DFT results

HfMgO3 (#148); r2SCAN+rVV10; net magnetic moment μ 0.00 Bohr magnetons per atom
Al4Zr5 (#193); DFT (r2SCAN); net magnetic moment μ 0.00 Bohr magnetons per atom
AcRhSr (#59); DFT (r2SCAN); net magnetic moment μ 0.00 Bohr magnetons per atom
Ca2P3Pa (#12); DFT (r2SCAN); net magnetic moment μ 0.00 Bohr magnetons per atom
Fe10O20Pb3Sn (#12); r2SCAN+U; net magnetic moment μ 0.00 Bohr magnetons per atom
CaY3Mg8 (P3m1); DFT (r2SCAN); net magnetic moment μ 0.00 Bohr magnetons per atom
Nb3Ni2 (#139); DFT (r2SCAN); net magnetic moment μ 0.00 Bohr magnetons per atom
Hf2Te (#194); DFT (r2SCAN); net magnetic moment μ 0.00 Bohr magnetons per atom
Al15O48VW8 (#149); hybrid DFT (HSE06) (remark: the magnetic order is undecided); net magnetic moment μ 0.03 Bohr magnetons per atom
CrN8Ti15 (#44); DFT (r2SCAN); net magnetic moment μ 0.00 Bohr magnetons per atom
CrB-type GaSc; DFT (r2SCAN) (remark: the magnetic order is undecided); net magnetic moment μ 0.10 Bohr magnetons per atom
fcc Pd; r2SCAN+rVV10; net magnetic moment μ 0.42 Bohr magnetons per atom